## monoclinic hafnium(IV) oxide, manganese dopant on a hafnium site (Mn_Hf), spin magnetic moments of 3 and 4 μB in charge states 0 and -1, respectively
HISS results
remark: this method missed its lab check
charge-state transition level (0/−1) referenced to the VBM: 2.10 eV
charge-state transition level (0/−1) under the CBM: 4.47 eV

## InGaZnO4 (space group P2/m), vacancy of In, Ga and Zn ordered in rows, charge 0, spin 1/2, on the In site with 6 O at a mean 2.19 Å, about C1 symmetry, nucleus: O with 1 O at 1.31 Å, 1 Zn at 2.22 Å and 1 In at 2.39 Å, 1.31 Å from the atom with the most spin
r²SCAN on HSE06 geometries results
remark: the state is in doubt
integrated spin magnetization in the atom's Voronoi volume: 0.458 electrons

## ring-C6 adsorbed on Ir(111), ring-C6: a ring of bare carbon atoms
rev-vdW-DF2 results
shortest adsorbate-to-substrate C–Ir bond distance: 2.04 angstrom
largest C-C bond length inside the adsorbate: 1.47 angstrom

## Cu(110) surface
r²SCAN+rVV10 results
workfunction: 4.44 eV

## N_O in a-In2O3, at an O position whose bonds to In were 2.17, 2.18, 2.29 and 2.37 Å long before the defect was created
HSE results
remark: a learned potential made the glass; not checked against measurements, and a related check on crystals missed; one site in one model
O vacancy filling energy relative to ½N2 (q = +2 empty, q = -1 filled, EF at the CBM, negative if exothermic): 3.61 eV

## cyclo[C(CH2CH3)CH2CH2CH2CH2] adsorbed on Co(0001)
r²SCAN+rVV10//rev-vdW-DF2 results
remark: the same calculation in rev-vdW-DF2 missed its lab check
ΔEf [CH4(g)/H2(g) reference]: 5.64 eV

## bare Pnma-NiSi(010) (shortest cell edge along b), surface Si atom (bonded to 4 Ni and Si, and to Ni of the adsorbate; level with the adsorbate-free surface's top heavy atom) beside reacted Ni(CO)4 (split into C3NiO3 (on Ni and Si) and CO (on Ni)), θ = 0.89 nm⁻²
r²SCAN ΔSCF on r²SCAN+rVV10 geometries results
remark: its lab check passed, but had no case like this; the thin slab distorts; the surface is metastable, as it has a lower form; other products may be lower
binding energy Eb of the silicon 2p3/2 level with respect to the Fermi energy after calibration to one experimental line: 99.46 eV
silicon 2p3/2 core-electron binding energy shift (ΔCEBE) from the same level in the substrate: -0.11 eV
Si 2p3/2 XPS shift due to initial-state effects, measured from the substrate's own peak: 0.03 eV
final-state contribution to the Si 2p3/2 core-level shift relative to the substrate peak: -0.14 eV

## amorphous SiO2 with a surface Si-CH3 density of 4.1 nm⁻², etch step (*O)2Si(CH3)2 + HF(g) + H2O(g) → (*O)SiF(CH3)2 + *OH + H2O(g) (HF breaking the Si-O back bond, with H2O as the proton's relay), Si center, neighbors before reaction O (1.64 Å), O (1.65 Å), C (1.84 Å) and C (1.85 Å), scission of the 1.65 Å bond, 1.45 nm² cell
RPBE//r²SCAN+rVV10 results
remark: r2SCAN+rVV10 missed its lab check on barriers; may include the release of crowding strain; one patch of a glass that a learned potential made; one site of one small amorphous model
TS energy relative to isolated reactants: 1.09 eV
transition-state energy relative to the adsorbed products: 1.39 eV

## elemental silicon (Si), tantalum interstitial (Ta_i), charge 0, spin 1/2, about C3v symmetry, nucleus: Si with 4 Si at 2.34 to 2.35 Å, 4.53 Å from the atom with the most spin, mean of 3 alike
r²SCAN on HSE06 geometries results
remark: sensitive to the k-mesh
integrated spin magnetization in the atom's Voronoi volume: 0.006 electrons

## the gas-phase dissociative electron attachment e⁻ + TeF6 → TeF5 + F⁻
B2GP-PLYP-D3(BJ)//ωB97X-D3(BJ) results
remark: not checked against measurements
thermochemical threshold Eth(0 K): 0.86 eV

## amorphous In-Ga-Zn-O (In:Ga:Zn = 2:1:1), O atom (bonded to 2 In and 1 Ga at 1.86 to 2.13 Å), non-defective cell, melt-quench realization 5
LAK on r²SCAN geometries results
remark: such values missed their lab check; a learned potential made the glass
¹⁷O QCC (C_Q): 4.87 MHz

## amorphous Al2O3 with 7.2 OH per nm², reaction O-H* + GeH4 → O-GeH3* + H2, 1.11 nm² cell
r²SCAN+rVV10 results
remark: not checked against measurements; one patch of a glass that a learned potential made; other bonds change too; the slab has a lower form
ΔEr for forming the adsorbed products from the non-interacting reactants: -0.25 eV
E(separated products) − E(separated reactants): -0.17 eV
gaseous product desorption energy: 0.08 eV

## gaseous Si(CF3)Cl2, name: dichloro(trifluoromethyl)silicon
ωB97M-V without VV10//ωB97X-D3(BJ) results
remark: not checked against measurements
average static electronic dipole polarizability: 10.5 Å^3

## one potassium atom on a free-standing graphene sheet with a single carbon vacancy
RPBE on r²SCAN+rVV10 geometries results
remark: the same calculation in r2SCAN+rVV10 missed its lab check
Eb at the lowest-energy site, relative to the free atom (positive = bound): 2.02 eV
penetration transition-state energy vs. free atom: 6.75 eV
ΔE at the most stable site, relative to an adatom on the defect-free sheet: -1.13 eV
transition-state energy for passing through the sheet, relative to an adatom on the pristine sheet: 7.63 eV

## H_i near the a-HfO2/a-In2O3 interface, depth of 0.5 Å in amorphous HfO2 from interface 2, 1 O neighbor(s) in charge state +1, 2 In neighbor(s) in charge state -1
HSE results
remark: one site in one model; one charge is only metastable; its depth differs with its charge; this method missed its lab check; includes rebonding
vertical transition level relative to the a-In2O3 valence band maximum, q = 0 → +1: 0.71 eV
energy gained by relaxing the defect in charge state +1 from the geometry of charge state 0: 4.72 eV
ΔQ (+1/0): 7.4 amu^½ Å

## [Ta(C6H6O7)(OH)3(H2O)] (solvent: water), distorted octahedral, singlet, ligand bound by 1 alcohol O and 1 carboxyl O, protonated at carboxyl O ×2; ligand, in any protonation state: citrate
ωB97M-V/SMD//B3LYP-D4 with no outer waters results
Ta IAO atomic charge: 2.00 e
intrinsic atomic orbital charge on the citrate ligand: -1.08 e
mean IAO partial charge on the OH ligands: -0.35 e
IAO charge on the water ligand: 0.13 e
IAO partial charge of the most positively charged hydrogen atom: 0.437 e

## CH3NH* dissociation to CH2NH* + H* at the (321) surface of molybdenum
rev-vdW-DF2 results
remark: this method missed its lab check
barrier height from the adsorbed reactant to the transition state: 0.50 eV

## orthorhombic titanium disilicide (TiSi2) (space group #70), fluorine interstitial (F_i), a further low-energy defect structure, host Si shifted out of lattice positions, 2 Si and 1 Ti around the F atom, which lies 1.14 Å from the closest ideal Si site
RPBE on rescaled r²SCAN geometries results
remark: not checked against measurements
relative energy (above r2SCAN's most stable site, which has F next to 1 Si and 2 Ti, host Si displaced off the lattice sites; without zero-point energy): -0.03 eV

## pair of neutral N and Sr atoms in vacuum, lowest state identified, spin-unrestricted SCF
scalar-relativistic r²SCAN results
net unpaired electron count at an internuclear distance of 1.6 Å: 1
net unpaired electron count at an internuclear distance of 1.8 Å: 1
net unpaired electron count at an internuclear distance of 2 Å: 1

## hexagonal germanium(IV) oxide, germanium vacancy (V_Ge), energetically preferred configuration in each charge state
HSE results
remark: not checked against measurements
charge-state transition level (0/−2) referenced to the VBM: 3.66 eV

## unsupported (001) nanosheet comprising 6 cationic layers of orthorhombic Pbcn-Hf0.5Zr0.5O2, indexing cell: 5.0 × 5.7 × 5.2 Å, cation order: alternating Hf/Zr planes, H2O coverage: 1 per 28 Å² cell on each face
r²SCAN+rVV10 results
remark: not checked against measurements
average metal–OH bond length of surface μ_2-OH: 2.12 angstrom
mean Bader charge of surface μ_2-OH: -0.69 e

## an O vacancy with added S near the interface of amorphous Al2O3 on amorphous InGaZnO4, 6.4 Å into the amorphous InGaZnO4 from interface 1
TASK results
remark: one site in one model; its depth differs with its charge; the same calculation in HSE06 missed its lab check
defect level (+2/0) above EV of a-InGaZnO4: 1.25 eV

## WN (space group Pm-3m), interstitial Ni
r²SCAN results
Bader charge on Ni: 1.04 e
atomic magnetic moment of nickel: 1.35 μ_B
V_rel: 6.7 Å^3
shortest Ni-N interatomic distance: 2.05 angstrom

## magnesium monoxide (MgO), boron dopant on a magnesium site (B_Mg), BTE-RTA, T = 300 K, off-centre B with q = +1, n_def = 1 × 10^20 cm^-3, phonon–electron scattering omitted
HSE06 (partly with r²SCAN force constants) + T-matrix and Boltzmann transport results
remark: the same calculation in r2SCAN missed its lab check on dopants that give free carriers; the defect's scattering is probably a little low
frequency up to which the spectral thermal conductivity integrates to 50% of κ_lat: 5.1 THz
phonon MFP at 50% thermal conductivity accumulation: 38 nm